First-principles data

crystal & space group & case & theory & remark & result \\
\hline
BiCuSrF & P4/nmm & - & DFT (r2SCAN) & - & energy of formation -1.75 eV/atom \\
Al5PAs4 & I-4m2 & - & GFN1-xTB (tight binding) & without LO-TO splitting & top optical phonon 411 cm-1 \\
AgEuSF & P4/nmm & - & DFT (r2SCAN) & - & elastic constant C13 49.94 GPa; elastic constant C33 90.56 GPa; elastic constant C44 29.18 GPa; largest spin moment on one atom 6.769 μB; Poisson's ratio (Hill average) 0.306; longitudinal speed of sound in a polycrystal 3.945 km/s \\
germanium monoxide & P213 & - & CHGNet 0.3.0 (machine-learned potential) & - & volume 16.3 Å³/atom \\
Na2InSbIBr5 & P1 & - & DFT (PBEsol) & - & lowest optical phonon at the zone centre (negative if imaginary) 32.55 cm⁻¹; mean electronic relative permittivity 5.284; long-wavelength refractive index (mean over directions) 2.299 \\
RhAgCs2Cl6 & P-3m1 & - & DFT (r2SCAN) & - & density 3.878 g/cm³; mean distance to the nearest neighbour 2.658 Å; lattice constant a 7.215 Å; lattice constant c 6.547 Å; mean distance from the Ag site to its 6 nearest neighbours 2.731 Å \\
ZnTa5 & P-62m & - & DFT (r2SCAN) & - & volume 17.8 Å³/atom \\
Pt3STe3Se2 & R3 & - & SCAN+rVV10 & doubtful: the cell and its end members may not have kept one structure & energy of mixing from Pt3SSe5 and Pt3STe5 in the R3 structure 16.38 meV/atom \\
delafossite CoCuO2 & - & - & hybrid DFT (HSE06) & - & calculated band gap 2.39 eV \\
Ga3In3Al2N8 & P3m1 & - & Hartree-Fock & without LO-TO splitting & top optical phonon 895 cm-1 \\
Ni7Ru & Fm-3m & - & SevenNet-0 (machine-learned potential) & - & lowest optical phonon at the zone centre (negative if imaginary) 110.4 cm⁻¹ \\
Ti2Hf & P-62m & - & WC & doubtful: it includes the strain energy of another functional's geometry & energy of formation 0.04 eV/atom \\
Zn4MgSeTe4 & R3m & at 1 GPa & DFT (r2SCAN) & - & lattice constant a 4.276 Å; lattice constant c 52.67 Å; density 5.228 g/cm³; mean distance to the nearest neighbour 2.589 Å; shortest distance from Te to its first shell of neighbours 2.623 Å; longest distance from Te to its first shell of neighbours 2.774 Å \\
Mg3CdPd6Si2 & R3m & - & DFT (r2SCAN) & - & density of states within about 0.4 eV of the Fermi level 0.253 states/eV per atom; highest zone-centre vibration of the computed cell 424.6 cm⁻¹ \\
ZnPdF4 & I-4 & - & PET-OMat-S (machine-learned potential) & - & bulk modulus 13 GPa \\
SrCuPtSn2 & I-4m2 & - & DFT (PBEsol) & without LO-TO splitting & top optical phonon 189 cm-1 \\